| Formula | System | Method | Remark | Result |
|---|---|---|---|---|
| Cl/Si0.5Ge0.5(100)-(2×1) at a coverage of 1 Cl per dimer atom | recoil ejection of Cl from the surface, kick 50° from the outward normal at a random open azimuth to the Cl atom, which has 1 Cl-Ge bond to the surface and is outermost, 1.22 nm² cell at 0 K | r2SCAN molecular dynamics | not checked against measurements | outward kinetic energy left to the Cl once it has escaped (estimated after a recoil of 5.251 eV) 0.13 eV; outward kinetic energy left to the Cl once it has escaped (estimated after a recoil of 5.54 eV) 0.28 eV; outward kinetic energy left to the Cl once it has escaped (estimated after a recoil of 8.207 eV) 1.55 eV |
| initially bare TiN(100), then modified (N replaced by 3 Cl: 2.8 per nm²) | recoil ejection of Cl from the surface, kick along the outward normal to the Cl atom, which has 2 Cl-Ti bonds to the surface and is outermost, 0.71 nm² cell at 0 K | r2SCAN molecular dynamics | not checked against measurements | outward kinetic energy left to the Cl once it has escaped (estimated after a recoil of 7.208 eV) 0.60 eV |
| β-Si3N4(0001) with 6.0 NH2 and 6.0 NH per nm², then modified (NH2 replaced by Cl: 0.7 per nm²) | recoil ejection of Cl from the surface, 1.50 nm² slab at 0 K, Cl launched along the outward normal from 0.48 Å below the top atom, 1 bond to substrate Si | r2SCAN molecular dynamics | not checked against measurements | outward kinetic energy left to the Cl once it has escaped (estimated after a recoil of 7.202 eV) 1.19 eV |
| Cl-terminated Ge(111) (one Cl per surface Ge atom) | recoil ejection of Cl from the surface, Cl recoil perpendicular to and away from the surface, outermost site, 1 Cl–Ge surface bond, cell area 1.25 nm², 0 K | r2SCAN molecular dynamics | not checked against measurements | outward kinetic energy left to the Cl once it has escaped (estimated after a recoil of 3.943 eV) 0.06 eV; outward kinetic energy left to the Cl once it has escaped (estimated after a recoil of 5.2 eV) 1.50 eV |